Crystal  Case  Theory  Remark  log10 of the forward rate constant in s⁻¹ at 200 °C  log10 of the forward rate constant in s⁻¹ at 300 °C  log10 of the forward rate constant in s⁻¹ at 400 °C  log10 kb (s⁻¹ per site, unit coverages) at 300 °C
bond scission HCOOH(a) → HCOO(a) + H(a) on Mo(110) with an ethylbenzene adlayer of 1.7 molecules/nm²  1.75 nm² cell, PhEt: ethylbenzene  harmonic transition-state theory on RPBE//rev-vdW-DF2  the search may have missed a lower arrangement of the layer  7.9  8.9  9.5  -2.3